## (11-20) hexagonal Si3C surface (space group P-6m2), d_slab = 6.8 Å
HSE results
remark: doubtful: it includes the strain energy of another functional's geometry
surface energy: 0.4 J/m²

## monoclinic MgSc2HfN4 (space group P2/m), neutral Sc vacancy defect (site 2 of 2), pure-element reservoirs, 32-atom supercell
GGA-PBEsol results
formation energy: 9.7 eV

## tetragonal ordered ZnSe0.5Te0.5 (space group I-42d)
PET-MAD-S 1.6+D3(BJ) (machine-learned potential) results
bulk modulus: 55 GPa

## (110) orthorhombic ordered Mg0.5Cd0.5Te surface (space group Pmn21), d_slab = 11.9 Å
HSE results
ionization energy: 6.1 eV